DFT results

| formula | space group | theory | remark | bulk ballistic G/A along [001] (T = 300 K) [×10¹⁵ S/m²] |
|---|---|---|---|---|
| Mo3Al | Pm-3n | PBEsol on rescaled r2SCAN geometries | not checked against measurements | 0.556 |